Calculated properties

GeZrBi₂Br₂, nanosheet by DFT (PBE) (remark: doubtful) → density of states within about 0.2 eV of the Fermi energy 0.526 states/eV per atom
CuGe₂ in I4/mcm, initial space group I4/mcm by AM05 → density of states within about 0.2 eV of the Fermi energy 0.370 states/eV per atom
AuCuSn₂ in P3̄m1 by LAK → density of states within about 0.2 eV of the Fermi energy 0.297 states/eV per atom, average Fermi velocity 12.22 10⁵ m/s
ScVSn₂ in Pmn2₁, ferromagnetic by DFT (PBEsol) → density of states within about 0.2 eV of the Fermi energy 0.702 states/eV per atom, DOS spin polarization near EF 13.46 %, max. atomic spin moment ms 1.344 μB
WFePtNi in P4mm by DFT (PBEsol) → density of states within about 0.2 eV of the Fermi energy 0.827 states/eV per atom, average Fermi velocity 3.218 10⁵ m/s, DOS spin polarization near EF -36.37 %, max. atomic spin moment ms 2.800 μB
W2MoN3 in P-6m2 by DFT-LDA → density of states within about 0.2 eV of the Fermi energy 0.532 states/eV per atom
Pb₂NbTiO₆ in P4mm by DFT (PBEsol) → density of states within about 0.2 eV of the Fermi energy 0.257 states/eV per atom
Hf2ZrRuN4 in Pmmm, -0.8% biaxial strain in the (001) plane by DFT (PBE) → density of states within about 0.2 eV of the Fermi energy 0.350 states/eV per atom, ΔE vs. the undeformed cell 2.342 meV per atom, avg. in-plane stress (+ = tension) -4.008 GPa
Re₂AgIn in P4/mmm, constrained to the Re₂AgAl lattice by DFT (r2SCAN) → density of states within about 0.2 eV of the Fermi energy 0.842 states/eV per atom, average Fermi velocity 4.145 10⁵ m/s
Co₃NiSi₄ in R3, +1.5% (0001) biaxial strain by DFT (PBEsol) → density of states within about 0.2 eV of the Fermi energy 0.404 states/eV per atom
Hf3ZrN4 in Cmmm, at 6 GPa by LAK → density of states within about 0.2 eV of the Fermi energy 0.303 states/eV per atom
InAl₅ in P2/m, +2.4% strain along the [001] axis, no transverse cell relaxation by DFT (PBE) (remark: doubtful) → density of states within about 0.2 eV of the Fermi energy 0.372 states/eV per atom, ΔE vs. the undeformed cell 4.508 meV per atom
B2 MgAu in Pm3̄m, +3% (111) biaxial strain by revPBE+D3(BJ) → density of states within about 0.2 eV of the Fermi energy 0.283 states/eV per atom, average Fermi velocity 13.31 10⁵ m/s, ΔE vs. the undeformed cell 18.51 meV per atom, avg. in-plane stress (+ = tension) 5.574 GPa
AgP₃ in Pm3̄m by DFT (PBEsol) (remark: doubtful) → density of states within about 0.2 eV of the Fermi energy 0.503 states/eV per atom, average Fermi velocity 7.388 10⁵ m/s
HfZr2TaMo2 in Imm2, +3% biaxial strain in the (001) plane, other dimensions held by DFT (PBEsol) → density of states within about 0.2 eV of the Fermi energy 1.184 states/eV per atom, ΔE vs. the undeformed cell 33.13 meV per atom, avg. in-plane stress (+ = tension) 8.754 GPa
RbLiAu₂ in P4/mmm by DFT (PBEsol) → density of states within about 0.2 eV of the Fermi energy 0.208 states/eV per atom
IrMn in P4/mmm, -1.5% axial strain in the [110] direction by DFT (PBE) → density of states within about 0.2 eV of the Fermi energy 0.908 states/eV per atom, average Fermi velocity 5.157 10⁵ m/s, DOS spin polarization near EF 16.27 %
hcp Cd in P63/mmc by DFT (PBE) → density of states within about 0.2 eV of the Fermi energy 0.257 states/eV per atom, average Fermi velocity 13.06 10⁵ m/s
GaAl₂ in P3̄m1, +3% axial strain in the [0001] direction by DFT (PBE) → density of states within about 0.2 eV of the Fermi energy 0.385 states/eV per atom, average Fermi velocity 14.29 10⁵ m/s, ΔE vs. the undeformed cell 5.847 meV per atom, σ (uniaxial, tension positive) 3.266 GPa
Nb₂MoWS₈, nanosheet, isotropic in-plane strain of +0.5% by DFT-LDA → density of states within about 0.2 eV of the Fermi energy 0.356 states/eV per atom
Zr₂PtNiSi₄ in Pm, +2% (001) biaxial strain by DFT (r2SCAN) → density of states within about 0.2 eV of the Fermi energy 0.302 states/eV per atom
PdCoSi₄ in P4/mmm, +2.25% (001) biaxial strain by DFT (PBEsol) → density of states within about 0.2 eV of the Fermi energy 0.206 states/eV per atom, ΔE vs. the undeformed cell 5.401 meV per atom, avg. in-plane stress (+ = tension) 2.793 GPa
PtSeTe in P3m1 by r²SCAN+rVV10 → density of states within about 0.2 eV of the Fermi energy 0.287 states/eV per atom, average Fermi velocity 4.898 10⁵ m/s, Voigt–Reuss–Hill shear modulus 34.25 GPa, Hill Young's modulus EH 85.81 GPa, C11 173.1 GPa, C12 58.36 GPa
ZrTiSi4 in F222, +2.4% uniaxial strain along [100] by SCAN → density of states within about 0.2 eV of the Fermi energy 0.324 states/eV per atom, ΔE vs. the undeformed cell 7.255 meV per atom, σ (uniaxial, tension positive) 6.332 GPa